With MACE-MPA-0+D3(BJ) (machine-learned potential), we obtain for the (111) surface plane of antifluorite lithium sulphide (film thickness 16.5 Å) a surface energy of 0.64 J m⁻².
Calculations on a two-dimensional crystal of 2H-tungsten telluride (3 ML) with LDA yield an ionization potential of 4.80 eV.
With PBEsol, we obtain for Al substituting for Si in β-Si3N4 [P63/m] (1 in 12) (remark: doubtful: the moment doesn't fit the electron count, so bands are partly filled on this k-mesh) a M_tot per cell of 0.777 μ_B and a largest single-site spin moment (m_max) of 0.129 μ_B.
Calculations on a lead atom occupying an aluminum lattice site (next to 3 P and 1 Sb) in orthorhombic Al2PSb [No. 25] (on 1 of 12 sublattice sites) with LDA yield a calculated HOMO-LUMO energy gap ΔE_HL of 0.000 eV.
With HSE06@PBE, we obtain for the (100) surface of InGa2N3 [Cmc21] (5.0 Å film) an electron affinity χ of 4.63 eV.
Calculations on monoclinic C7GeSi8 [No. 6] with PBEsol (remark: doubtful: it includes the strain energy of another functional's geometry) yield a formation energy of 0.43 eV/atom.
Calculations on a (001)-cut slab of Mo (molybdenum) (≈11-Å-thick layer) with LDA yield a work function φ of 4.25 eV.
Calculations on the (010) surface of Ga2Al3P3As2 [Cm] (7.8 Å film) with PBEsol yield an ionization potential of 5.44 eV.
Calculations on tetragonal Co2Fe3Ni [No. 123] with PET-OMat-S (machine-learned potential) yield a single-crystal elastic constant C44 of 105.4 GPa.
With PBE, we obtain for a manganese atom occupying a nickel lattice site in tetragonal YNi2B2C (yttrium nickel borocarbide) [No. 139] (doped with 25% manganese) a DOS within ~0.4 eV of E_F of 0.435 states/eV per atom, a spin polarization P close to the Fermi level of -36.66 %, a M_tot per cell of 1.411 μ_B and a largest single-site spin moment (m_max) of 1.612 μ_B.
Calculations on the (11-20) surface plane of trigonal Ba2Si6Sr [No. 164] (film thickness 6.0 Å) with PBEsol yield a work function φ of 3.47 eV.
Calculations on the (100) surface of MgZnF4 [Cmmm] (16.8 Å film) with PBE yield an electron affinity χ of 4.63 eV.
Calculations on monoclinic CGeSi2Sn [No. 8] with r2SCAN yield a ρ of 4.691 g/cm^3, an average distance from each atom to its closest neighbor of 2.097 angstrom, a lattice parameter a of 19.88 angstrom, a lattice parameter b of 3.448 angstrom, a cell parameter along the c axis of 5.523 angstrom and a lattice angle β of the conventional cell of 104.0 deg.
With r2SCAN+D3(BJ), we obtain for 24H-cadmium(II) iodide [No. 156] a calculated band gap E_g of 2.70 eV. In experiments on CdI2 (phase not stated), the band gap is 3.48 eV.
Calculations on the (010) surface plane of monoclinic CSi7 [No. 8] (film thickness 3.6 Å) with WC yield an ionization potential of 5.10 eV.
With PBE, we obtain for the (010) surface of CaPbF4 [P21/m] (7.5 Å film) (remark: doubtful: it includes the strain energy of another functional's geometry) a surface energy of 0.31 J m⁻².
With r2SCAN, we obtain for the (001) surface of Co3Ni2Si10 [C2/m] (8.0 Å film) a DOS within ~0.2 eV of E_F of 0.472 states/eV per atom.
With PBEsol, we obtain for monoclinic Al2Ga2GeO8 [No. 12] a transverse sound velocity v_t of the polycrystalline aggregate of 4.316 km/s and a Debye temperature from elastic wave velocities of 656.5 K.
With PBE, we obtain for a (110) film of BaMg2N2 (about 11 Å thick (on the ordered crystal's own axes), with Sr for the outermost Ba) an average distance from each atom to its closest neighbor of 2.169 angstrom, a thickness t measured between outermost atomic centres of 8.798 angstrom and a first-neighbor distance from a substitutional site to the film's host atoms of 2.629 angstrom.
Calculations on a (100)-cut slab of Co2FeNi2 (thickness: approx. 11 Å, indexing: ordered cell, substitution: Cu for outermost Co) with r2SCAN yield a magnetic moment of 1.31 μ_B/atom.
With r2SCAN, we obtain for a carbon atom occupying a boron lattice site in AlB2Fe2 MAB phase (doped with 10% carbon) a DOS within ~0.4 eV of E_F of 0.220 states/eV per atom, a spin polarization P close to the Fermi level of -5.36 %, a M_tot per cell of 15.18 μ_B and a largest single-site spin moment (m_max) of 1.631 μ_B.
With PBE, we obtain for the (010) surface plane of baddeleyite-type hafnia (film thickness 10.4 Å) an electron affinity χ of 1.89 eV. In the lab, HfO2 (phase not stated) shows an electron affinity of 2.5 eV.
Calculations on Cr3Si-type trimolybdenum silicide with r2SCAN yield a DOS within ~0.4 eV of E_F of 0.457 states/eV per atom.
Calculations on a neutral nitrogen vacancy (site 6 of 6) in monoclinic AlB5N6 [No. 8] (36 atoms per supercell) with rVV10 yield an average outward breathing displacement of the defect's nearest neighbours of 0.010 angstrom and a largest displacement of a host atom of 0.362 angstrom.